Computed values

* Mg3ZnO4 (Pmmm): r²SCAN shifted to the HSE06 gap refractive index along the a axis at 589 nm 1.79, nb(589 nm) 1.80, index of refraction for c-polarized light (589 nm) 1.79
* C14H15NO3S (P2_1): r²SCAN+rVV10 shifted to the HSE06 gap nb(589 nm) 1.75, refractive index for 589 nm light polarised at an angle of 31° to the a-axis 1.78, principal index of refraction at λ = 589 nm with vibration direction 21° from c 1.83
* RaMg2H6 (P4/mmm): r²SCAN shifted to the HSE06 gap n(E ⊥ c) at 589 nm 1.93, index of refraction for c-polarized light (589 nm) 1.89
* Na3Ba3Bi2As (P-62m): r²SCAN+rVV10 shifted to the HSE06 gap n(E ⊥ c) at 589 nm 3.97, index of refraction for c-polarized light (589 nm) 3.46
* BaNiUS3 (Cmcm): r²SCAN shifted to the HSE06 gap refractive index along the a axis at 589 nm 3.26, nb(589 nm) 3.07, index of refraction for c-polarized light (589 nm) 3.49
* C3H8INO2 (P2_1/c): r²SCAN+rVV10 shifted to the HSE06 gap nb(589 nm) 1.67, refractive index for 589 nm light polarised at an angle of 36° to the a-axis 1.68, principal index of refraction at λ = 589 nm with vibration direction 18° from c 1.69
* K2AgCaCl5 (Cmc2_1): r²SCAN+rVV10 shifted to the HSE06 gap refractive index along the a axis at 589 nm 1.72, nb(589 nm) 1.71, index of refraction for c-polarized light (589 nm) 1.71
* Ag3OsF8 (P2): r²SCAN+rVV10 shifted to the HSE06 gap refractive index for 589 nm light polarised at an angle of 29° to the a-axis 1.87, principal index of refraction at λ = 589 nm with vibration direction 48° from c 2.14, nb(589 nm) 2.39
* Mg2NbN3 (C2/m): r²SCAN shifted to the HSE06 gap n (λ = 589 nm, E nearly ⊥ ab) 2.93, nb(589 nm) 3.19, refractive index for 589 nm light polarised at an angle of 6° to the a-axis 3.21
* RbK2Tl2Cl5 (Immm): r²SCAN+rVV10 shifted to the HSE06 gap refractive index along the a axis at 589 nm 1.82, nb(589 nm) 1.85, index of refraction for c-polarized light (589 nm) 1.82
* C2H6N4S2 (dithiobiurea) (C2/c): r²SCAN+rVV10 shifted to the HSE06 gap nb(589 nm) 1.78, refractive index for 589 nm light polarised at an angle of 35° to the a-axis 1.81, principal index of refraction at λ = 589 nm with vibration direction 54° from c 2.11
* RbTlPaBr6 (P-31c): r²SCAN+rVV10 shifted to the HSE06 gap n(E ⊥ c) at 589 nm 1.79, index of refraction for c-polarized light (589 nm) 1.76
* Na2BiAuCl6 (P1): r²SCAN shifted to the HSE06 gap + spin-orbit coupling principal index of refraction at λ = 589 nm with vibration direction 20° from c 1.95, principal refractive index at 589 nm (63° from b) 1.99, refractive index for 589 nm light polarised at an angle of 27° to the a-axis 2.07
* Ba2Sr2Bi2Se (I4/mmm): r²SCAN shifted to the HSE06 gap + spin-orbit coupling n(E ⊥ c) at 589 nm 2.95, index of refraction for c-polarized light (589 nm) 3.29
* Cs3SmTb2Te6 (C2/m): r²SCAN+rVV10 shifted to the HSE06 gap refractive index at 589 nm normal to the ab plane 2.63, nb(589 nm) 2.85, refractive index along the a axis at 589 nm 2.85
* NaBiO2 (C2/c): r²SCAN shifted to the HSE06 gap nb(589 nm) 2.26, principal index of refraction at λ = 589 nm with vibration direction 48° from c 2.38, refractive index for 589 nm light polarised at an angle of 10° to the a-axis 2.40
* AgPuH2Br8 (P-1): r²SCAN+rVV10 shifted to the HSE06 gap principal refractive index at 589 nm (3° from b) 1.66, refractive index for 589 nm light polarised at an angle of 36° to the a-axis 1.97, principal index of refraction at λ = 589 nm with vibration direction 35° from c 2.32
* Mg3(BO3)(OH)2F (Pm): r²SCAN shifted to the HSE06 gap nb(589 nm) 1.54, principal index of refraction at λ = 589 nm with vibration direction 59° from c 1.57, refractive index for 589 nm light polarised at an angle of 30° to the a-axis 1.58
* AgMnPuO6 (P-31c): r²SCAN shifted to the HSE06 gap n(E ⊥ c) at 589 nm 3.13, index of refraction for c-polarized light (589 nm) 2.53
* Rb3ScTa2O8 (P-3m1): r²SCAN shifted to the HSE06 gap n(E ⊥ c) at 589 nm 1.78, index of refraction for c-polarized light (589 nm) 1.83
* CaTmCuSe2S (Cmcm): r²SCAN shifted to the HSE06 gap refractive index along the a axis at 589 nm 2.82, nb(589 nm) 2.78, index of refraction for c-polarized light (589 nm) 2.77
* Cs2AgPtO4 (Amm2): r²SCAN shifted to the HSE06 gap refractive index along the a axis at 589 nm 5.13, nb(589 nm) 1.71, index of refraction for c-polarized light (589 nm) 2.59
* C7H5Cl2NS (P21/c): r²SCAN+rVV10 shifted to the HSE06 gap refractive index for 589 nm light polarised at an angle of 25° to the a-axis 1.64, principal index of refraction at λ = 589 nm with vibration direction 51° from c 1.98, nb(589 nm) 2.16
* AgBiSnS3 (P2_1/m): r²SCAN shifted to the HSE06 gap + spin-orbit coupling refractive index for 589 nm light polarised at an angle of 39° to the a-axis 3.62, nb(589 nm) 4.51, principal index of refraction at λ = 589 nm with vibration direction 30° from c 4.49
* Tl2Ce2US6 (C2/m): r²SCAN+rVV10 shifted to the HSE06 gap refractive index at 589 nm normal to the ab plane 2.27, refractive index along the a axis at 589 nm 2.36, nb(589 nm) 2.46
* RbNaCe2S4 (Imma): r²SCAN+rVV10 shifted to the HSE06 gap refractive index along the a axis at 589 nm 2.11, nb(589 nm) 2.12, index of refraction for c-polarized light (589 nm) 2.11
* PdO2 (Pnnm): r²SCAN shifted to the HSE06 gap refractive index along the a axis at 589 nm 7.27, nb(589 nm) 8.09, index of refraction for c-polarized light (589 nm) 8.18
* K2PbI2F2 (I4/mmm): r²SCAN shifted to the HSE06 gap + spin-orbit coupling n(E ⊥ c) at 589 nm 1.86, index of refraction for c-polarized light (589 nm) 2.32
* Ba2SrTeO6 (R-3): r²SCAN shifted to the HSE06 gap n(E ⊥ c) at 589 nm 1.90, index of refraction for c-polarized light (589 nm) 1.89
* Pb3(SeO3)2Cl2 (C2/c): r²SCAN shifted to the HSE06 gap principal index of refraction at λ = 589 nm with vibration direction 30° from c 2.06, nb(589 nm) 2.16, refractive index for 589 nm light polarised at an angle of 35° to the a-axis 2.21
* C8H8O4W (Aea2): r²SCAN+rVV10 shifted to the HSE06 gap refractive index along the a axis at 589 nm 1.98, nb(589 nm) 2.05, index of refraction for c-polarized light (589 nm) 2.14
* AgBiOTe (P4/nmm): r²SCAN shifted to the HSE06 gap n(E ⊥ c) at 589 nm 4.02, index of refraction for c-polarized light (589 nm) 4.93